compound & symmetry & system & theory & remark & phonon mean free path at 50% cumulative thermal conductivity [nm] \\
\hline
indium gallium zinc oxide (ZnInGaO$_{4}$) & #160 & substitutional As on the Zn site, ordered model, charge +1, no free-carrier scattering, 1e20 defects/cm³, 300 K, relaxation-time approximation & PBEsol (partly with r2SCAN force constants) + T-matrix and Boltzmann transport & the same calculation in r2SCAN missed its lab check on dopants that give free carriers; the defect's scattering is probably a little low; the real, disordered material conducts heat much less well; rough, as it relaxed to another structure than r2SCAN's; that move may be an artifact of one k-point & 100 \\